Calculated properties

We ran rSCAN on a 2D form of BiBr3 (P-31m, trigonal) (1L) and found that its ionization energy is 7.5 eV.
When a (001) slab of BaCl2 (ca. 9 Å thick, outermost chlorine exchanged for fluorine) is calculated with GGA-PBEsol, the ionization energy is 6.1 eV.
We ran HSE06@PBE on a rutile GeO2(100) slab (P4_2/mnm, tetragonal) (film thickness 13.3 Å) and found that its ionization energy is 9.7 eV.
When a (110) slab of CdSe (~8 Å thick) is calculated with PBE+SOC, the ionization energy is 4.8 eV.
Experimentally, the (110) surface of InSb (F-43m) has an ionisation energy of 4.77 eV (single crystal, (110) face, 300 K, p-type, 5e14 cm-3, photoelectric emission). When an InSb-I(110) slab (film thickness 11.7 Å) is calculated with r²SCAN, the ionization energy is 4.8 eV.
We ran PBE0@PBE on a Ge2N2O(010) slab (Cmc2_1, orthorhombic) (film thickness 8.7 Å) and found that its ionization energy is 7.8 eV.
When a 2D form of ordered Bi2Te1.5S1.5 is calculated with GGA-PBEsol, the ionization energy is 5.6 eV.
When a (100) slab of GaAl2As3 (approx. thickness: 8 Å, orientation: {110} (parent cubic basis), substitution: Sb for outermost As) is calculated with r²SCAN, the ionization energy is 4.9 eV.